1. α-quartz silicon dioxide in P3221, C atom occupying an O lattice site complexed with a Ga atom occupying a Si lattice site, most stable geometry for each charge state: DFT-HSE06 (remark: the supercell may bias an open shell's anisotropy; not checked against measurements) formation energy sensitivity to equibiaxial tensile strain in the (001) plane for the defect with charge 0, ∂E_form/∂ε 131 meV/%, strain derivative of the defect formation energy for uniaxial stress along [100] (tensile strain positive), charge state 0, minimum over defect orientations -22 meV/%, dE_f/dε for uniaxial stress ∥ [100] (ε > 0 in tension, q = 0, max. over orientations) 162 meV/%
2. alpha-Al2O3 in R-3c, Ca on Al's site next to Zr on Al's site, in its lowest form at each charge: DFT-HSE06 (remark: the supercell may bias an open shell's anisotropy; not checked against measurements) change in formation energy per unit tensile biaxial strain in the (001) plane for charge state +1 with the Fermi level at the valence band maximum -578 meV/%, lowest slope of formation energy vs. tensile strain among defect orientations, uniaxial stress along [100], charge +1, Fermi level at the valence band maximum -233 meV/%, formation energy change per unit tensile strain under [100] uniaxial stress, highest value over orientations, q = +1, E_F at the valence band maximum -184 meV/%
3. bixbyite indium(III) oxide in Ia-3, Al atom occupying an In lattice site complexed with a Mo atom occupying an In lattice site, most stable geometry for each charge state: DFT-r2SCAN (remark: the supercell may bias an open shell's anisotropy; not checked against measurements) lower bound over defect orientations of the formation energy change per unit tensile biaxial strain in the (001) plane, charge +2, Fermi level at VBM 81 meV/%, biaxial strain coefficient of the defect formation energy ((001) plane, tensile positive), highest value over all orientations, charge state +2, Fermi energy at the valence-band edge 153 meV/%, lowest slope of formation energy vs. tensile strain among defect orientations, uniaxial stress along [110], charge +2, Fermi level at the valence band maximum 13 meV/%, formation energy change per unit tensile strain under [110] uniaxial stress, highest value over orientations, q = +2, E_F at the valence band maximum 82 meV/%